Calculations on the activated complex through which NbBr5 and SiH2Cl2 exchange ligands in the gas phase to form NbHBr4 and SiHBrCl2 (reaction path with spin multiplicity 1) with ωB97X-D3(BJ) yield a Si-Br distance (forming bond) of 2.39 Å and a Si-Br Mayer bond order (forming bond) of 0.78.
Calculations on the gas-phase ligand exchange NbBr5 + SiH2I2 → NbBr4I + SiH2BrI with ωB97X-D3(BJ) yield a Si-Br distance (new bond in the second product) of 2.20 Å, a Si-Br Mayer bond order (new bond in the second product) of 1.17 and a Hirshfeld charge on the Si in the second product of 0.27 e.